First-principles data

compound & symmetry & case & experimental value & method & remark & result \\
\hline
ordered Ta0.5Nb0.5Pd2 & Cmmm, #65 & -2% biaxial strain parallel to (001) & - & HSEsol & - & cell volume per atom 15 A^3/atom \\
IrCo3Si8 & Cmmm & - & - & DFT-PBEsol & - & computed bandgap energy 0.0 eV \\
In2ScSe4 & Imma, #74 & - & - & DFT-r2SCAN & - & E_f -1.1 eV per atom \\
A15 AuZr3 & Pm-3n, #223 & - & band gap 0 eV (a metal, no gap) & DFT-r2SCAN & - & computed bandgap energy 0.0 eV \\
H5NCl2 & Imm2, #44 & under +3.6% shear between [010] and [001] & - & r2SCAN+D3(BJ) & - & conduction-band effective mass 0.46 m₀ \\
Pt3Mg5 & Cmmm, #65 & - & - & HSE12s & - & density of electronic states g(E) within roughly 0.2 eV on either side of the Fermi level 0.259 states/eV per atom \\
Ba5Sn & P4/mmm & on the lattice of Ba5Ga & - & PET-OMat-S (machine-learned potential) & - & K_0 12 GPa \\
MnAg3 & I4/mmm & - & - & DFT-PBEsol & not the ground state & lowest zone-centre optic mode frequency (negative when imaginary) 84.16 1/cm \\
Ti3CrC4 & Cmmm & - & - & MACE-MPA-0 (machine-learned potential) & - & E_f -0.7 eV per atom \\
Nb3Si5C8 & P3m1 & at 8 GPa & - & SevenNet-l3i5 (machine-learned potential) & - & cell volume per atom 11 A^3/atom \\
Ag2MgSnSe2Te2 & C2 & - & - & DFT-PBEsol & - & G_H 12.46 GPa; Hill Young's modulus E_H 34.31 GPa; polycrystalline Poisson's ratio ν (Hill average) 0.377; longitudinal sound velocity v_l (polycrystalline) 3.413 km/s; transverse sound velocity v_t of the polycrystalline aggregate 1.517 km/s; Debye temperature derived from elastic moduli 164.8 K \\
Zr5Ge3 & P63/mcm, #193 & +1% biaxial strain parallel to (0001) & unstrained Zr5Ge3 (Mn5Si3 type, P63/mcm): a = 7.993, c = 5.597 Å, density 7.29 g/cm³ (x-ray density) & DFT-r2SCAN & - & a-axis length 8.159 Å; length of lattice vector c 5.595 Å; mass per unit volume 6.941 g/cm^3; average nearest-neighbor distance 2.783 Å; shortest Zr–neighbor distance in the first coordination shell 2.779 Å; maximum first-shell bond length around zirconium 3.609 Å \\
Al6GaIn3As6Sb4 & C2, #5 & +2% strain along [100], no Poisson relaxation & - & DFT-r2SCAN & - & conduction-band effective mass 0.08 m₀ \\
SrNb2O6 & Pbcn & - & - & DFT-r2SCAN & doubtful & hole effective mass m_h* harmonically averaged over directions 2.820 m₀ \\
Cd3Zr & Pm-3m, #221 & - & - & DFT-HSE06 & doubtful: it includes the strain energy of another functional's geometry & E_f -0.1 eV per atom \\
Zn3Pt & I4/mmm, #139 & - & - & DFT-r2SCAN & - & elastic stiffness coefficient c13 110.7 GPa; elastic stiffness coefficient c33 220.8 GPa; elastic stiffness coefficient c44 76.80 GPa; polycrystalline Poisson's ratio ν (Hill average) 0.332 \\